Calculated properties

According to DFT-PBEsol, B1 MgTe has an onset energy of strong light absorption (abs. coeff. 10/μm) of 2.455 eV, a R at 589 nm of 33.32 %, an index of refraction at 589 nm of 3.730, an extinction coefficient at 589 nm of 0.006, an index of refraction at 193 nm of 1.145 and an extinction coefficient at 193 nm of 2.713. At the MS0 level, MgCdAgInS4 (Cm) (+3.6% shear strain between [001] and [010]) shows an onset energy of strong light absorption (abs. coeff. 10/μm) of 3.279 eV, a R at 589 nm of 17.75 %, an index of refraction at 589 nm of 2.441, an extinction coefficient at 589 nm of 0.171, an index of refraction at 193 nm of 2.217 and an extinction coefficient at 193 nm of 1.278.